DFT results

Ag2SiTe3 (Cm, no. 8) / DFT-PBEsol / volume: 29.5 A^3/atom
BeNaN (P6_3/mmc, no. 194) / DFT-r2SCAN / volume: 9.9 A^3/atom
Cd6SeSTe4 (C2, no. 5) / DFT-r2SCAN / volume: 28.9 A^3/atom
CdZnBa4 (Cmmm, no. 65), -3% isotropic strain within the (001) plane / DFT-HSE06 / volume: 44.5 A^3/atom